Q: What does GGA-PBEsol give for $\mathrm{Sn_{Sb}}$ (10-fold site) in orthorhombic RbKAuSb (Amm2) (site fraction 1/8)?
A: The cell spin magnetic moment is 1 μ_B and the maximum atom-resolved spin moment is 0.147 μ_B.

Q: What does r²SCAN give for TaW3SSe7 (Cm) (remark: doubtful: it includes the strain energy of another functional's geometry)?
A: The ΔE$_{f}$ is -0.71 eV atom⁻¹.

Q: What does MACE-MPA-0 (machine-learned potential) give for orthorhombic YSc$_{3}$O$_{6}$ (Pmn2$_{1}$)?
A: The excess enthalpy over a mechanical mixture of Pnma Sc$_{2}$O$_{3}$ and Pnma Y$_{2}$O$_{3}$ is 49.15 meV/atom.

Task: estimate the r²SCAN+SOC result for monoclinic YZr$_{2}$Zn$_{9}$ (C2/m).
Answer: average DOS within approximately ±0.4 eV of the Fermi level 0.628 states/eV per atom

Q: What does HSEsol give for neutral $\mathrm{Va_{P}}$ in tetragonal RbMnP (P4/nmm) (24-atom supercell) (remark: doubtful: the result may owe much to the strain of another method's geometry)?
A: The cell spin magnetic moment is 28.93 μ_B and the maximum atom-resolved spin moment is 3.700 μ_B.

Task: estimate the r²SCAN+rVV10 result for a (001) slab of cubic PbTe$_{2}$ (Pa$\bar{3}$) (film thickness 7.6 Å).
Answer: surface formation energy 0.23 J m⁻²

Task: estimate the HSE result for tetragonal K$_{3}$In$_{2}$Br$_{5}$ (I4/mmm).
Answer: V/N 37.2 Å^3/atom

Q: What does GGA-PBEsol give for the (110) surface of WO2 (Fm-3m) (13.8 Å film)?
A: The average DOS within approximately ±0.2 eV of the Fermi level is 0.646 states/eV per atom.

Q: What does HISS give for ZnTa2O6 (P42/mnm)?
A: The calculated width of the largest electronic gap close to E$_{F}$ is 5.349 eV and the calculated energy separation between the highest filled and lowest empty states is 5.349 eV.
Measurements on ZnTa2O6 (Pbcn) find a band gap of 4.36 eV.

Q: What does r²SCAN-L give for $\mathrm{La_{Ca}}$ in orthorhombic Ca$_{2}$MgCu$_{4}$Si$_{3}$ (C222) (site fraction 1/6)?
A: The average DOS within approximately ±0.4 eV of the Fermi level is 0.419 states/eV per atom.

Q: What does HSE give for rhombohedral NaLiPbGeCl$_{6}$ (R3)?
A: The V/N is 28.7 Å^3/atom.

Q: What does r²SCAN give for orthorhombic V$_{3}$SiC (Pnma)?
A: The ΔE$_{f}$ is -0.68 eV atom⁻¹.

Task: estimate the GGA-PBEsol result for SrWO3 (Imma) (remark: doubtful).
Answer: ⟨d$_{NN}$⟩ 2.134 Å

Q: What does HSE give for a (110) slab of cubic ScCo (Pm$\bar{3}$m) (film thickness 10.9 Å)?
A: The work function Φ is 4.24 eV.

Q: What does TM give for $\mathrm{Hf_{In}}$ in indium vanadate-V (site fraction 1/4) (remark: doubtful: it includes the strain energy of another functional's geometry)?
A: The substitutional energy is -5.30 eV.

Q: What does r²SCAN give for Sr5Mg4Zn (P4/mmm)?
A: The average DOS within approximately ±0.4 eV of the Fermi level is 0.817 states/eV per atom.